Calculated properties

Task: estimate the ωB97X-D3(BJ) result for the transition state for gas-phase ligand exchange between TiBr4 and GeH4 to give TiHBr3 and GeH3Br (on the singlet potential energy surface).
Answer: interatomic distance R(Ti-Br) of the cleaving bond 2.52 Å, Ti-Br Mayer bond order (breaking bond) 0.74, interatomic distance R(Ge-H) of the cleaving bond 1.79 Å, Ge-H Mayer bond order (breaking bond) 0.36, distance between the Ti and H atoms of the bond being made 1.74 Å and BO_Mayer(Ti–H) of the forming bond 0.55